DFT results

We ran r²SCAN+rVV10 on a F interstitial defect in stibnite (Sb2S3) (remark: the guest may have taken a host atom's site) and found that its fluorine Bader net charge at a total defect charge of +5 is -0.76 e and its fluorine Bader net charge at a total defect charge of +3 is -0.78 e.